Simulation summary

Crystal; Space group; System; Method; Remark; Result
magnesia (MgO); -; Pd on the Mg site, charge -1, spin 1/2, about D4h symmetry, nucleus: O with 5 Mg at 1.99 to 2.12 Å and 1 Pd at 2.24 Å, 2.24 Å from the atom with the most spin, mean of 4 alike; HSE06; -; "¹⁷O principal hyperfine coupling constant (smallest in magnitude) -35.8 MHz; ¹⁷O A-tensor eigenvalue of intermediate magnitude -35.8 MHz; ¹⁷O principal hyperfine coupling constant (largest in magnitude) -66.2 MHz; core spin-polarisation contribution to A_iso(¹⁷O) 7.48 MHz"
Pt; Fm-3m; interstitial Ar, Ar takes a site of Pt and pushes that atom out, under 1 bar of Ar, if no compound forms; r2SCAN; "not checked against measurements; run without spin, though r2SCAN would give the crystal moments; the small cell strains the interstitial, raising its energy"; "log10 of the equilibrium concentration of dissolved Ar in atoms per host atom at 100 °C -148.2; log10 of the equilibrium concentration of dissolved Ar in atoms per host atom at 400 °C -84.8; log10 of the equilibrium concentration of dissolved Ar in atoms per host atom at 800 °C -55.3"
the reaction RuF* + H* → Ru* + HF* on Al/Ru-terminated RuAl(110); -; -; rev-vdW-DF2; this method puts whole depositions too far uphill; ΔE_rxn (species adsorbed separately) 1.49 eV
isolated (0001)-oriented La2O3 film with 4 cation layers, taken from the hexagonal P-3m1 structure; -; indices based on a 3.9 × 3.9 × 6.1 Å unit cell, 2×2 supercell, coverage of 1 H2O per 53 Å² on each side; r2SCAN on r2SCAN+rVV10 geometries; "the same calculation in r2SCAN+rVV10 missed its lab check; it may have no barrier to the lower form; only metastable"; "surface energy γ (mean of both faces, relative to the crystal and free H2O at 0 K) 0.53 J/m^2; E_ads per H2O on the clean slab (negative if exothermic) -0.878 eV"
bixbyite yttria; -; yttrium–oxygen divacancy, charge -3, on the Y site with 6 O at 2.28 Å, atom: Y with 5 O at 2.21 to 2.42 Å, 2.3 Å from the defect; PBEsol ΔSCF on r2SCAN geometries; such values missed their lab check, which had only other elements; "Y 3d core-level shift relative to the same site in the perfect crystal -1.40 eV; Y 3d binding energy minus its site-averaged value in the defect-free lattice -1.43 eV"
monoclinic HfO2; P21/c; Ca on Hf's site next to a vacancy of O, in its lowest form at each charge; DD-r2SCAN; not checked against measurements; "relaxation volume in charge state 0 5.7 Å3; formation energy sensitivity to equibiaxial tensile strain in the (001) plane for the defect with charge 0, ∂E_form/∂ε -94 meV/%; dE_f/dε (uniaxial stress ∥ [100], tensile ε > 0, q = 0) -42 meV/%"
dissociation of adsorbed CH3NC(CH3)NCH into adsorbed CH3NC(CH3)NC and H on Co(0001); -; -; harmonic transition-state theory on RPBE//rev-vdW-DF2; -; "log10 kf(200 °C) in s⁻¹ -1.4; log10 kf(300 °C) in s⁻¹ 0.9; log10 kf(400 °C) in s⁻¹ 2.6; log10 kb (s⁻¹ per site, unit coverages) at 300 °C -3.1"
short-circuited W(110)/ZrO2(001)/W(110) capacitor with a polar Pca2_1 film; -; 8 cation planes thick, bcc W strained to fit the film, abrupt single-domain model, polarization counted from cubic fluorite, with 1 O removed for each outermost cation at its top interface, polarized away from the top interface, at the interface that the polarization points toward; r2SCAN+rVV10; not checked against measurements; "d(outermost film cations–first electrode plane) 2.54 Å; buckling Δz of the first electrode plane 0.34 Å; Bader charge summed over the near half of the electrode, per interface area -0.07 e/nm²; average net Bader charge of the outermost O in the film -1.26 e; max. height of film O above the film's terminating cation layer 0.91 Å"
three-step thermal ALD of Al3Ti with Ti(CH3)Cl3, Al(CH3)3 and H2 pulses, in that order, on Al-terminated Al3Ti(110); -; doses: 10 Pa for 2 s then 100 Pa for 10 s then 100 Pa for 10 s, with 5 s purges; a mean-field microkinetic model on RPBE//rev-vdW-DF2 (worse than guessing on published processes); "this model missed its lab check; growth from the precursor alone may be false; the model has no sink for the precursor's carbon, so any that stays limits growth; saturation is unsure, as dense layers rebuild the surface; self-limited growth, off the film's composition, with solid TiC favoured; the amount may depend on the film's assumed reach; the precursor alone deposits more if its residues can form a compound"; "net Al GPC at 300 °C 4.8 atoms/nm²; net Ti GPC at 300 °C 5.0 atoms/nm²"
α-cristobalite SiO2(101) slab bearing 4.9 single silanols (≡Si-OH) per square nanometer of surface; -; band of the antisymmetric Si-O stretch of O bonded to La and two Si (one mode per cell) at the reacting site after the step La-O-H* + Hf(NMe2)4 → La-O-Hf(NMe2)3* + HNMe2 (earlier: LaCp3 binds at O-H and loses Cp as CpH, then H2O replaces the grafted group's Cp with OH, releasing CpH (twice)), 1.6 nm² supercell; rev-vdW-DF2; "not checked against measurements; other bonds also changed, which the equation doesn't show; the product may have lower forms"; integrated IR absorption intensity per cell, polarised along the surface normal 250 km/mol
α-AlF3(01-12) at its sixfold-coordinated site; -; reaction Al(py)* + pyridine(g) → Al(py)2* (py = pyridine) at a top Al atom (originally bonded to 6 F), surface unit cell of 1.92 nm²; HSE06-D3(BJ)//r2SCAN+rVV10; "not checked against measurements; a state may be metastable"; ligand-uptake reaction energy -0.45 eV
aluminum arsenide (AlAs); F-43m; Si substituting for As at the Al core of a 90° Shockley partial, Burgers vector 1/6⟨112⟩, line along ⟨110⟩, glide plane (111), core structure: glide set, with the double-period reconstruction, one defect per 16.1 Å of line; HSE06 on r2SCAN geometries; not checked against measurements; "equilibrium charge state q at the dislocation core for EF = E_VBM + Eg/2 1 e; most stable charge state in the bulk with the Fermi level at mid-gap -1 e; ε(0/-1) − E_VBM in the bulk 0.29 eV"
non-crystalline Ga-Zn oxide of metal composition Ga:Zn = 1:5; -; "O atom (bonded to 1 Ga and 2 Zn; to 1 Ga and 3 Zn without the defect; 3.87 Å from the defect) at interstitial H (charge -1; as a hydroxyl; nearest metals Zn at 2.3 Å, Zn at 2.5 Å, Zn at 2.8 Å, Zn at 3.0 Å and Zn at 3.4 Å)"; LAK on r2SCAN geometries; "such values missed their lab check; a learned potential made the glass; metals trap two of the electrons, and in HSE06 such forms are almost never as stable as charge +1; includes a lasting rearrangement of the glass"; ¹⁷O quadrupolar coupling constant C_Q 4.66 MHz
hafnium monocarbide (HfC); Fm-3m; vacancy-mediated migration of Co, occupying the C lattice site, associated with a missing C atom; RPBE on r2SCAN geometries; not checked against measurements; solute–vacancy binding energy (positive = attractive) 0.11 eV
Si grain-boundary diffusion in the (11-24)[1-100] symmetric tilt GB of HCP Ru; -; -; r2SCAN; this method missed its lab check; "E(substitutional Si) − E(most stable Si state there) 0.07 eV; relative stability of the Si_Ru–V_Ru pair (energy above the most stable Si state there) 1.43 eV; energy penalty for Si as an interstitial or interstitialcy relative to its most stable state there 0.00 eV"
subsurface S interstitial in Ti(0001); -; 1.9 S atoms/nm², lowest-energy site within 2.15 Å below the surface; BEEF-vdW on rescaled rev-vdW-DF2 geometries; "the same calculation in rev-vdW-DF2 missed its lab check on pure metals; magnetic, but relaxed without spin"; "S absorption energy relative to H2S(g) − H2(g) (negative if exothermic) -1.74 eV; energy difference ΔE with respect to S at the surface adsorption site 1.58 eV"
reaction Mo((CH3)3CN)2(N(CH3)2)2* → Mo((CH3)3CN)2(N(CH3)2)* + N(CH3)2* on Mo(321) precovered with 5.4 Si per nm²; -; 1.67 nm² surface supercell; harmonic transition-state theory on r2SCAN+rVV10//rev-vdW-DF2; "the same calculation in rev-vdW-DF2 missed its lab check on clean surfaces' barriers; may be too fast, as any rise to the separated fragments isn't counted"; "log10 kf(200 °C) in s⁻¹ 12.6; log10 kf(300 °C) in s⁻¹ 12.7; log10 kf(400 °C) in s⁻¹ 12.8; log10 of the reactive sticking probability at 300 °C 0.0"
amorphous GeS2; -; reaction Ge-S + NH3 → Ge-NH2 + H-S of one molecule with one Ge-S bond, mean over 3 typical bonds; r2SCAN+rVV10; "this method missed its lab check on reaction energies; a learned potential made the glass"; reaction energy relative to the gas-phase molecule and the pristine glass (negative = exothermic) 0.59 eV
W_2 on bare Si(100)-p(2×2) with tilted (buckled) dimers; -; most stable cluster geometry obtained, surface reaction not included; HSE06+D3(BJ)//r2SCAN+rVV10; "the same calculation in r2SCAN+rVV10 missed its lab check; may include a change of the surface itself; rests on an intact structure that is metastable against reacting with the surface"; energy released per atom on forming the adsorbed cluster from free gas-phase atoms (positive if exothermic) 5.89 eV
reaction SiN(C(CH3)(NCH(CH3)2))(CH(CH3)2)* → iPr-amd* + Si* on Ni/Si-terminated NiSi(010) (axes b < a < c); -; iPr-amd: N,N'-diisopropylacetamidinate; r2SCAN+rVV10//rev-vdW-DF2; "the same calculation in rev-vdW-DF2 missed its lab check; the surface itself rearranges"; ETS − EIS, with the adsorbed reactant as initial state 0.46 eV
gaseous Mo(CO)5(PF3); -; name: pentacarbonyl(trifluorophosphine)molybdenum; binary-encounter-Bethe (BEB) theory on G0W0 levels//ωB97X-D3(BJ); not checked against measurements; "Maxwellian-averaged ionization rate coefficient at an electron temperature of 2 eV 8e-16 m³/s; Maxwellian-averaged ionization rate coefficient at an electron temperature of 3 eV 5.1e-15 m³/s; Maxwellian-averaged ionization rate coefficient at an electron temperature of 5 eV 2.9e-14 m³/s; Maxwellian-averaged ionization rate coefficient at an electron temperature of 10 eV 1.6e-13 m³/s"
interstitial O near SiO2 on the (0001) and (000-1) faces of 4H-SiC; -; depth 7.2 Å into 4H-SiC measured from interface 1, the (0001) Si face of 4H-SiC facing SiO2, 1 C and 2 Si bonding partners at charge +2, 4 Si at charge -2; HSE06; "one site in one model; its depth differs with its charge"; "spin-only total magnetic moment of the supercell, charge state +1 1 μ_B; nearest-neighbor distance of the O atom, to C, charge state +1 1.384 Å; IAO charge on the oxygen atom (q = +1) -0.56 e; highest Hirshfeld atomic spin density, on C, q = +1 0.54 μ_B"
Rh(CH2CHCH2)(CO)2 adsorbed on Si-terminated MnP-type RhSi(011) (axes b < a < c) precovered with 3.8 CH2CHCH2 per nm²; -; 1.58 nm² surface supercell; rev-vdW-DF2; "this method missed its lab check on clean surfaces; the layer has a lower arrangement that the search missed"; "binding energy to the surface (negative if bound) -1.72 eV; change in adsorption energy relative to the clean surface (positive = weaker binding) 1.11 eV"
bilayer of α-In2Se3-type In2S3 (fourfold side down) on α-In2Se3-type In2S3 (fourfold side up) midway between AcBbA BcCaB and AcBbA CaAbC stacking; -; out-of-plane pressure of 4 GPa, stacking labeled bottom to top, anions in uppercase; rev-vdW-DF2; "not checked against measurements; a layer's own planes slip at some shifts, so it may keep its form only by symmetry"; "energy (enthalpy) relative to AcBbA BcCaB stacking 62.45 meV per unit cell; vertical distance between the nearest atomic planes of adjacent layers 2.638 Å"
Si0.5Ge0.5(100)-(2 × 1) with singly H-capped dimer atoms and 3.3 × 10¹⁴ cm⁻² of H replaced by Cl; -; recoil ejection of SiCl from the surface, outward-normal kick to the whole SiCl group, 2 Si-Si and 1 Si-Ge bonds to the surface, Si 2.00 Å below the highest atom, 1.22 nm² cell, 0 K, one trajectory, 9.558 eV recoil; r2SCAN molecular dynamics; -; "Ek of SiCl normal to the surface (t = 9.69 fs) 8.62 eV; Ek of SiCl normal to the surface (t = 20.1 fs) 6.60 eV; Ek of SiCl normal to the surface (t = 33.47 fs) 4.33 eV; Ek of SiCl normal to the surface (t = 48.68 fs) 3.08 eV; Ek of SiCl normal to the surface (t = 64.08 fs) 2.38 eV; Ek of SiCl normal to the surface (t = 86.08 fs) 1.67 eV"
α-Si3N4; P31c; As on Si's site, on the 6c site with 4 N neighbours at a mean 1.74 Å; r2SCAN; this charge state isn't settled; arsenic Bader net charge at a total defect charge of -5 -0.52 e
single Mn atom adsorbed at the B step edge (triangular microfacet) of Au(111); -; -; transition-state theory on RPBE with r2SCAN+rVV10's prefactor; "the same calculation in r2SCAN+rVV10 missed its lab check on barriers; the adatom is metastable, as it's lower once it enters or rearranges the surface; only a scale, as the barrier is under 3 kT"; "k_terrace per path for hopping (T = 250 °C) 2.4e+11 s⁻¹; k_terrace per path for hopping (T = 400 °C) 3.9e+11 s⁻¹"
the gas-phase abstraction Ru(cod)(CO)3 + H → Ru(cyclo[CH2CH2CHCHCH2CHCHCH])(CO)3 + H2; -; cod: 1,5-cyclooctadiene; ωB97M-V//ωB97X-D3(BJ); this method missed its lab check on transition metals' reaction enthalpies; "ΔH_rxn at 298 K -78.4 kJ/mol; Gibbs free energy of reaction at 100 °C and 1 bar -87.7 kJ/mol; Gibbs free energy of reaction at 200 °C and 1 bar -90.3 kJ/mol; Gibbs free energy of reaction at 300 °C and 1 bar -93.0 kJ/mol; Gibbs free energy of reaction at 400 °C and 1 bar -95.7 kJ/mol"
[Sr(C6H6O7)(H2O)6] = [Sr(C6H5O7)(H2O)5]⁻ + H2O + H⁺ in water; -; ligand, in any protonation state: citrate; ωB97M-V/SMD//B3LYP-D4 with 12 explicit outer waters; "this method missed its lab check; the method's mean absolute error on like measurements is 1.6 log units"; "acidity constant pK_a at 25 °C 2.9; standard reaction Gibbs energy at 25 °C 16.7 kJ/mol"
gas-phase ion-pair formation e⁻ + Si(OMe)3(dmp) → Si(OMe)3⁻ + dmp⁺ (rearranged) + e⁻; -; dmp: 3-dimethylaminopropyl; r2SCAN-D4//ωB97X-D3(BJ); not checked against measurements; thermodynamic threshold (T = 0 K) 7.56 eV
amorphous In-Ga oxide (In:Ga = 1:1); -; O atom (neighbours Ga at 1.92 Å (which has 5 O), In at 2.08 Å (5 O), In at 2.10 Å (5 O)), defect-free, quenched sample 6, 1 eV broadening, energy scale calibrated to ZnO's measured peak; r2SCAN with half a core hole; "such values missed their lab check; a learned potential made the glass"; "leading-edge position of the O K-edge XAS at σ_abs = 0.25 Mb 531.35 eV; normalized first moment of the O K-edge XAS spectrum over 528–548 eV 538.83 eV; O K-edge XANES peak energy (peak 1 of 2) 533.5 eV; O K-edge photoabsorption peak location (no. 2 of 2) 540.1 eV"
4H-silicon carbide; -; defect pair of vanadium on the Si site and P on the Si site, 4H polytype, charge 0, spin 1, on the quasi-cubic site of Si and the quasi-cubic site of Si, about C1 symmetry, nucleus: P with 4 C at 1.76 to 1.83 Å, part of the defect, 3.11 Å from the atom with the most spin; r2SCAN on HSE06 geometries; the isotropic part lacks core polarization; "isotropic ³¹P hyperfine coupling constant 66.2 MHz; ³¹P anisotropic hyperfine coupling constant b (A∥ = a + 2b) 2.51 MHz"